Computed values

Nb3In in P4/mmm, No. 123
functional: r2SCAN
density of states at the Fermi level: 0.54 per eV per atom

Ca3Ga2Ge4 in C2/m, No. 12
functional: r2SCAN
rigidity modulus: 32.8 GPa
Young's modulus (Y): 82.2 GPa
lateral contraction ratio ν: 0.25
mass density: 4.58 g cm⁻³
modulus of hydrostatic compression: 54.3 GPa
AU: 0.61

Ga4Al2Bi in C2/m, No. 12
functional: r2SCAN
real part ε1 of the complex permittivity for 633 nm light: -45
dielectric loss factor ε″ at 633 nm wavelength: 29

Mn3Fe5O12 in P1, No. 1
functional: r²SCAN+U shifted to the HSE06 gap
long-wavelength index of refraction: 2.33
electronic dielectric constant: 5.45
refractive index at a wavelength of 589 nm: 2.57
optical birefringence (λ → ∞): 0.092
birefringence Δn at 589 nm: 0.176
photon energy at which the direct absorption coefficient reaches 1 μm⁻¹: 2.24 eV